Within PET-OMat-S (machine-learned potential), Zr4RuRh (space group P4/mmm) is found to have a volume per atom of 19.3 Å³/atom.
TiNi₃Au₂ (space group Cmmm) was studied in DFT (r2SCAN), where its heat of formation equals -0.23 eV/atom.
Cd₂Pb₃Sn₃S₈ (space group Pmm2) (+1.5% axial strain in the [100] direction) was studied in SOGGA, where its volume per atom equals 23.2 Å³/atom.
Within DFT (PBEsol), CoNiSi₂ (space group Pmc2₁) (+1% equibiaxial strain in (001)) is found to have a volume per atom of 11.7 Å³/atom.
Within DFT (r2SCAN), MnFe₂Co₄Ni₂ (space group P3m1) is found to have a near-Fermi-level density of states (DOS, window half-width ≈ 0.2 eV) of 0.880 states/eV per atom, a spin polarization P close to the Fermi level of -54.12 % and a largest atomic spin magnetic moment of 2.788 μB.
Within rVV10, C14H14F2N2OZn (space group P-1) is found to have a volume per atom of 9.3 Å³/atom.
When unstrained Mn2O3 (ζ, perovskite, P-1) is measured, the band gap is 0.45 eV (direct). Within DFT (r2SCAN), Mn2O3 (space group R-3) (-2% biaxial strain in the (0001) plane) is found to have a theoretical band gap of 0.00 eV.
GaBiS (space group C2/m) (+1% equibiaxial strain in (100)) was studied in r2SCAN+D3(BJ), where its volume per atom equals 27.3 Å³/atom.
Pd2CuGa (space group P4/mmm) (+1.6% biaxial strain in the (001) plane, other dimensions held) was studied in MGGAC, where its near-Fermi-level density of states (DOS, window half-width ≈ 0.2 eV) equals 0.195 states/eV per atom and its mean magnitude of the group velocity on the Fermi surface equals 6.253 10⁵ m/s.
CH₄N₂S (space group P2₁/c) (at 2 GPa) was studied in HISS, where its theoretical band gap equals 5.91 eV.
MoMnIr₂ (space group P4/mmm) was studied in WC (remark: doubtful: it includes the strain energy of another functional's geometry), where its heat of formation equals -0.26 eV/atom.
Within PET-MAD-S 1.6 (machine-learned potential), W3MoO12 (space group I4mm) (+2% biaxial strain in the (110) plane) is found to have an E(ε) − E(0) of 6.347 meV/atom and a mean in-plane stress σ∥ (positive = tensile) of 3.580 GPa.
Within DFT (PBEsol), CaTiN₂O₈ (space group C2/m) is found to have a theoretical band gap of 1.47 eV.
In2Al3PAs4 (space group Imm2) was studied in evGW0@r2SCAN, where its theoretical band gap equals 1.92 eV.
Au₂Ge (space group Fm3̄m) was studied in DFT (r2SCAN), where its bulk modulus K equals 106 GPa.
PuRuB₄ (space group Cmmm) was studied in hybrid DFT (HSE06) (remark: not the ground state), where its theoretical band gap equals 0.00 eV.
V3InN (space group Cmcm) was studied in r2SCAN+rVV10, where its near-Fermi-level density of states (DOS, window half-width ≈ 0.2 eV) equals 0.765 states/eV per atom.
TlHgNO₃Cl₂ (space group P6₃/mmc) was studied in DFT (r2SCAN), where its electron band mass equals 1.21 m_0.
Hf2TaSe4Te2 (space group C2/m) (+2.25% shear strain between [010] and [001]) was studied in rev-vdW-DF2, where its theoretical band gap equals 0.00 eV.
Within DFT (PBEsol), NaCl-type ZnS (starting from the R3̄m structure) is found to have a near-Fermi-level density of states (DOS, window half-width ≈ 0.2 eV) of 0.245 states/eV per atom, a mean magnitude of the group velocity on the Fermi surface of 3.658 10⁵ m/s and a total energy per atom referenced to the wurtzite (B4) structure of 268.4 meV/atom.
MnPt2Al4 (space group R-3m) was studied in r2SCAN+rVV10, where its net spin moment equals 0.52 μB/atom.
Co₂Pd₅Ni₅ (space group C2/m) was studied in SevenNet-0 (machine-learned potential), where its minimum optical phonon frequency ω_min at the Γ point (imaginary modes negative) equals 83.77 1/cm.
NaInHfF₆ (space group P312) was studied in DFT (PBEsol), where its c33 equals 21.94 GPa, its c44 equals 8.46 GPa, its polycrystalline Poisson's ratio ν (Hill average) equals 0.351, its speed of sound (longitudinal, polycrystalline) equals 2.766 km s⁻¹, its aggregate shear-wave velocity VS equals 1.325 km s⁻¹ and its θD from the mean sound velocity equals 168.4 K.
Within MACE-MPA-0 (machine-learned potential), WRh2Ga (space group I4/mmm) is found to have a volume per atom of 14.5 Å³/atom.